DFT results

* Ga4AlN2As3 (R3m, no. 160), (11-20) facet, 7.3 Å film: PBEsol E_surf 0.20 J/m^2
* wurtsalt ZnZrN2, (11-20) facet, 6.5 Å film: PBEsol E_surf 1.51 J/m^2
* YbCoO3 (ytterbium cobalt oxide) (Pnma, no. 62), (001) facet, 10.0 Å film: r2SCAN E_surf 1.94 J/m^2
* Y2RhSi2 (yttrium rhodium silicide) (C2/m, no. 12), (010) facet, 6.3 Å film: PBEsol E_surf 1.86 J/m^2
* GaAl2As3 (Pmn21), (100) surface, 10.0 Å film: r²SCAN+SOC (remark: doubtful: it includes the strain energy of another functional's geometry) E_surf 0.82 J/m^2
* Ti3InN (titanium indium nitride) (C2/m, no. 12), (100) facet, 17.7 Å film: PBEsol E_surf 1.76 J/m^2
* W2MoVO8 (Cmmm), (010) surface, 10.2 Å film: r2SCAN (remark: doubtful) E_surf 1.14 J/m^2
* Ni3GeSe4 (I-42m, no. 121), (100) facet, 13.4 Å film: vdW-DF-cx (remark: doubtful: it includes the strain energy of another functional's geometry) E_surf 0.68 J/m^2
* Hf5NbRh4 (P4/mmm), (110) surface, 7.0 Å film: HSE06 (remark: doubtful: it includes the strain energy of another functional's geometry) E_surf 1.83 J/m^2
* MgGa2SiAs4 (I-42m, no. 121), (100) facet, 8.7 Å film: PBEsol E_surf 1.16 J/m^2
* Ag2SnSe3 (silver tin selenide) (Cmc21, no. 36), (010) facet, 11.0 Å film: HSE06 E_surf 0.21 J/m^2
* TiV2C2 (Immm), (010) surface, 8.0 Å film: HISS (remark: doubtful: it includes the strain energy of another functional's geometry) E_surf 2.54 J/m^2
* LaAuSi (lanthanum gold silicide) (P-6m2, no. 187), (11-20) facet, 10.8 Å film: r²SCAN+D3(BJ) (remark: doubtful: it includes the strain energy of another functional's geometry) E_surf 1.52 J/m^2
* AuAsO3 (C2/m, no. 12), (100) facet, 9.7 Å film: HSE06 (remark: doubtful: it includes the strain energy of another functional's geometry) E_surf 0.46 J/m^2
* Pd-Cu-Sn compound PdCuSn (I4/mmm, no. 139), (001) facet, 13.5 Å film: PET-MAD-S 1.6 (machine-learned potential) E_surf 0.82 J/m^2
* Mn-Ir-Co compound MnIr2Co (I-4m2, no. 119), (100) facet, 3.6 Å film: MACE-MPA-0 (machine-learned potential) E_surf 2.30 J/m^2
* HfCrSi (hafnium chromium silicide) (Pnma, no. 62), (010) facet, 6.8 Å film: r2SCAN E_surf 2.62 J/m^2
* AuCu2Sn3 (R-3), (11-20) surface, 3.6 Å film: PET-OMat-S (machine-learned potential) E_surf 0.57 J/m^2
* CaCl2 (P42/mnm), (101) surface, 13.9 Å film: HSE06 (remark: doubtful: the cells may differ in a second way, such as a distortion that only some of them made, so their differences needn't come from the stated change) E_surf 0.30 J/m^2
* RuRhAl2 (Fm-3m), (110) surface, 8.4 Å film: PBEsol E_surf 2.52 J/m^2
* Sc6S5 (scandium sulfide) (C2/m, no. 12), (110) facet, 10.3 Å film: PBEsol E_surf 1.28 J/m^2
* Ca4ZnAl (P4/mmm), (110) surface, 13.0 Å film: OFR2 (remark: doubtful: it includes the strain energy of another functional's geometry) E_surf 0.63 J/m^2
* Ti-Pd-Au compound Ti4Pd4Au3 (I4/mmm, no. 139), (001) facet, 15.7 Å film: PET-OMat-S (machine-learned potential) E_surf 1.73 J/m^2
* CsMo3S3 (cesium molybdenum sulfide) (P63/m, no. 176), (0001) facet, 11.0 Å film: PET-MAD-S 1.6 (machine-learned potential) E_surf 0.93 J/m^2
* NiMoO4 (Cmcm), (110) surface, 9.4 Å film: HSE06 E_surf 2.22 J/m^2
* MgTi2C (P63/mmc), (10-10) surface, 13.3 Å film: HSE06 (remark: doubtful: it includes the strain energy of another functional's geometry) E_surf 2.22 J/m^2
* AuAg2In (I-4m2), (100) surface, 6.3 Å film: PBEsol E_surf 1.00 J/m^2
* monoclinic lanthanum niobate, (110) facet, 4.9 Å film: HSE06 E_surf 0.79 J/m^2
* In2Al2AsSb3 (P1, no. 1), (010) facet, 6.6 Å film: optPBE-vdW (remark: doubtful: it includes the strain energy of another functional's geometry) E_surf 0.56 J/m^2
* Cu6InSn (P-6m2), (11-20) surface, 10.9 Å film: PBEsol E_surf 1.24 J/m^2
* W-Ag compound W6Ag (R-3, no. 148), (10-10) facet, 6.9 Å film: PBEsol E_surf 2.84 J/m^2
* zinc tantalate (P42/mnm, no. 136), (001) facet, 18.3 Å film: PBEsol E_surf 2.03 J/m^2